## MoW5CoIr in Pmm2, No. 25
DFT-PBE results
mean distance from W to its 14 nearest neighbours: 2.888 Å